DFT-r2SCAN predicts that a Ga atom (bonded to 4 O; 3.97 Å from the defect) at an O vacancy (charge 0; the missing O was bonded to 2 In and 2 Zn; nearest metals In at 1.7 Å, Zn at 1.9 Å, In at 2.1 Å, Zn at 2.1 Å and Ga at 3.4 Å) in low-density amorphous InGaZnO<sub>4</sub> (5.24 g/cm³) (remark: not checked against measurements; a learned potential made the glass; with the core hole its sign may differ) has an initial-state Ga 1s binding-energy shift (relative to its element's mean in the defect-free film) of -0.13 eV and an initial-state Ga 1s binding-energy shift (relative to the same atom without the defect) of -0.19 eV.
DFT-r2SCAN gives a Ga atom (bonded to 4 O; 2.80 Å from the defect) at interstitial H (charge +1; as a hydroxyl; nearest metals Zn at 2.3 Å, Ga at 2.4 Å, Ga at 2.8 Å, Zn at 3.0 Å and Zn at 3.1 Å) in amorphous gallium zinc oxide with an atomic Ga:Zn ratio of 1:2 (remark: not checked against measurements; a learned potential made the glass; includes a lasting rearrangement of the glass; without the cell's charged background, about 0.2 eV higher per unit of positive charge; with the core hole its sign may differ) an initial-state Ga 1s binding-energy shift (relative to its element's mean in the defect-free film) of -0.26 eV and an initial-state Ga 1s binding-energy shift (relative to the same atom without the defect) of 0.09 eV.
DFT-r2SCAN predicts that a Ga atom (bonded to 4 O; 3.22 Å from the defect) at interstitial H (charge -1; as H on metal; nearest metals Zn at 1.7 Å, In at 1.8 Å, Zn at 2.6 Å, Zn at 3.1 Å and Ga at 3.2 Å) in amorphous In-Ga-Zn oxide (In:Ga:Zn = 5:1:3) (remark: not checked against measurements; a learned potential made the glass; usually not the lowest form at this charge; without the cell's charged background, about 0.2 eV higher per unit of positive charge; with the core hole its sign may differ) has an initial-state Ga 1s binding-energy shift (relative to its element's mean in the defect-free film) of -0.60 eV and an initial-state Ga 1s binding-energy shift (relative to the same atom without the defect) of -0.06 eV.
DFT-r2SCAN gives a Ga atom (bonded to 4 O; to 5 O without the defect; 3.05 Å from the defect) at an O vacancy (charge +2; the missing O was bonded to 2 In and 1 Zn; nearest metals In at 2.1 Å, In at 2.4 Å, Zn at 2.7 Å, Ga at 3.1 Å and Zn at 3.4 Å) in amorphous InGaZnO_x (In/Ga/Zn molar ratio 2/1/2) (remark: not checked against measurements; a learned potential made the glass; without the cell's charged background, about 0.2 eV higher per unit of positive charge; with the core hole its sign may differ) an initial-state Ga 1s binding-energy shift (relative to its element's mean in the defect-free film) of 0.30 eV and an initial-state Ga 1s binding-energy shift (relative to the same atom without the defect) of 0.34 eV.
DFT-r2SCAN gives a Ga atom (bonded to 4 O; 3.97 Å from the defect) at an O vacancy (charge +2; the missing O was bonded to 2 In and 2 Ga; nearest metals In at 2.1 Å, Ga at 2.4 Å, Ga at 2.5 Å, In at 2.5 Å and Ga at 3.6 Å) in amorphous In-Ga oxide (In:Ga = 1:2) (remark: not checked against measurements; a learned potential made the glass; without the cell's charged background, about 0.2 eV higher per unit of positive charge; with the core hole its sign may differ) an initial-state Ga 1s binding-energy shift (relative to its element's mean in the defect-free film) of 0.01 eV and an initial-state Ga 1s binding-energy shift (relative to the same atom without the defect) of 0.14 eV.
DFT-r2SCAN gives a Ga atom (bonded to 4 O; to 5 O without the defect; 2.50 Å from the defect) at an O vacancy holding one H (charge +1; as H on metal; the missing O was bonded to 1 In, 2 Ga and 1 Zn; nearest metals Ga at 1.8 Å, In at 2.0 Å, Ga at 2.5 Å, Zn at 2.6 Å and Ga at 3.7 Å) in amorphous InGaZnO_x (In/Ga/Zn molar ratio 1/2/1) (remark: not checked against measurements; a learned potential made the glass; without the cell's charged background, about 0.2 eV higher per unit of positive charge; with the core hole its sign may differ) an initial-state Ga 1s binding-energy shift (relative to its element's mean in the defect-free film) of 0.25 eV and an initial-state Ga 1s binding-energy shift (relative to the same atom without the defect) of 0.14 eV.
DFT-r2SCAN gives a Ga atom (bonded to 5 O; 2.42 Å from the defect) at an O vacancy (charge +2; the missing O was bonded to 3 Ga; nearest metals Ga at 2.3 Å, Ga at 2.4 Å, Ga at 2.7 Å, Ga at 3.0 Å and Ga at 3.3 Å) in amorphous Ga2O3 (remark: not checked against measurements; a learned potential made the glass; without the cell's charged background, about 0.2 eV higher per unit of positive charge; with the core hole its sign may differ) an initial-state Ga 1s binding-energy shift (relative to its element's mean in the defect-free film) of 0.20 eV and an initial-state Ga 1s binding-energy shift (relative to the same atom without the defect) of 0.13 eV.
DFT-r2SCAN predicts that a Ga atom (bonded to 5 O; to 4 O without the defect; 2.67 Å from the defect) at interstitial H (charge -1; as a hydroxyl; nearest metals Zn at 2.4 Å, Zn at 2.4 Å, Zn at 2.6 Å, Ga at 2.7 Å and Ga at 2.8 Å) in amorphous InGaZnO_x (In/Ga/Zn molar ratio 1/3/6) (remark: not checked against measurements; a learned potential made the glass; metals trap two of the electrons, and in HSE06 such forms are almost never as stable as charge +1; includes a lasting rearrangement of the glass; without the cell's charged background, about 0.2 eV higher per unit of positive charge; with the core hole its sign may differ) has an initial-state Ga 1s binding-energy shift (relative to its element's mean in the defect-free film) of -0.13 eV and an initial-state Ga 1s binding-energy shift (relative to the same atom without the defect) of -0.08 eV.
DFT-r2SCAN predicts that a Ga atom (bonded to 5 O; 3.56 Å from the defect) at interstitial H (charge +1; as a hydroxyl; nearest metals Ga at 2.3 Å, Zn at 2.5 Å, Ga at 2.5 Å, Ga at 2.5 Å and Zn at 2.8 Å) in amorphous InGaZnO_x (In/Ga/Zn molar ratio 1/4/1) (remark: not checked against measurements; a learned potential made the glass; without the cell's charged background, about 0.2 eV higher per unit of positive charge; with the core hole its sign may differ) has an initial-state Ga 1s binding-energy shift (relative to its element's mean in the defect-free film) of -0.16 eV and an initial-state Ga 1s binding-energy shift (relative to the same atom without the defect) of -0.06 eV.
DFT-r2SCAN predicts that a Ga atom (bonded to 4 O; 2.49 Å from the defect) at interstitial H (charge +1; as a hydroxyl; nearest metals Ga at 2.4 Å, Ga at 2.5 Å, Ga at 2.5 Å, Ga at 2.7 Å and In at 3.2 Å) in amorphous InGaZnO_x (In/Ga/Zn molar ratio 1/3/2) (remark: not checked against measurements; a learned potential made the glass; without the cell's charged background, about 0.2 eV higher per unit of positive charge; with the core hole its sign may differ) has an initial-state Ga 1s binding-energy shift (relative to its element's mean in the defect-free film) of 0.09 eV and an initial-state Ga 1s binding-energy shift (relative to the same atom without the defect) of 0.16 eV.
DFT-r2SCAN gives a Ga atom (with a share of the trapped electrons; neighbours O at 1.88, 1.92 and 2.02 Å; nearest metal Ga at 2.48 Å; 2.39 Å from the defect) at interstitial H (charge -1; as a hydroxyl; nearest metals Ga at 2.4 Å, Ga at 2.4 Å, In at 2.5 Å, In at 2.6 Å and Ga at 3.0 Å) in amorphous In-Ga oxide (In:Ga = 1:5) (remark: not checked against measurements; a learned potential made the glass; metals trap two of the electrons, and in HSE06 such forms are almost never as stable as charge +1; without the cell's charged background, about 0.2 eV higher per unit of positive charge; with the core hole its sign may differ) an initial-state Ga 1s binding-energy shift (relative to its element's mean in the defect-free film) of -0.02 eV and an initial-state Ga 1s binding-energy shift (relative to the same atom without the defect) of -0.27 eV.
DFT-r2SCAN gives a Ga atom (bonded to 4 O and 1 H; to 4 O without the defect; 1.94 Å from the defect) at an O vacancy holding two H (charge 0; as two H on metals; the missing O was bonded to 3 Ga; nearest metals Ga at 1.9 Å, Ga at 2.0 Å, Ga at 2.4 Å, Ga at 3.3 Å and Ga at 3.4 Å) in amorphous gallium zinc oxide with an atomic Ga:Zn ratio of 2:1 (remark: not checked against measurements; a learned potential made the glass; with the core hole its sign may differ) an initial-state Ga 1s binding-energy shift (relative to its element's mean in the defect-free film) of 0.42 eV and an initial-state Ga 1s binding-energy shift (relative to the same atom without the defect) of 0.15 eV.